Density: calculated and measured

Ca2Mg5Si8O22(OH)2 (C2/m)
- calculated, r2SCAN: 2.97 g/cm³
- experiment: 3 g/cm³ (tremolite, specific gravity of mineral)
- experiment: 3.1 g/cm³ (tremolite)
- experiment: 2.977 g/cm³ (tremolite, at STP)

Cu3Mo2O8(OH)2 (P21/c)
- calculated, r²SCAN+U: 4.31 g/cm³
- calculated, r2SCAN: 4.33 g/cm³
- experiment: 4.26 g/cm³ (lindgrenite, single crystal, measured specific gravity)
- experiment: 4.31 g/cm³ (lindgrenite, single crystal, calculated from unit cell, X-ray)
- experiment: 4.29 g/cm³ (lindgrenite, calculated from measured unit cell, X-ray cell)

β-BiAsO4
- calculated, HSE06: 7.627 g/cm³
- calculated, PBE0: 7.64 g/cm³
- calculated, PBEsol: 7.607 g/cm³
- experiment: 7.64 g/cm³ (tetrarooseveltite, scheelite type, from X-ray cell)

BeSO4 (I-4)
- calculated, r2SCAN: 2.5 g/cm³
- calculated, PBEsol: 2.454 g/cm³
- calculated, PBE: 2.36 g/cm³
- experiment: 2.44 g/cm³ (α, tetragonal)
- experiment: 2.443 g/cm³ (tetragonal)
- experiment: 2.43 g/cm³
- experiment: 2.5 g/cm³ (tetragonal, 298 K)